compound & symmetry & method & wire grid polariser extinction ratio (ER) at 193 nm [dB] & transmittance of the wire-grid polarizer at 193 nm [%] \\
\hline
YBi3O6 & Ia-3 & Meep, on r2SCAN with the gap of HSE06 & 33.1 & 24 \\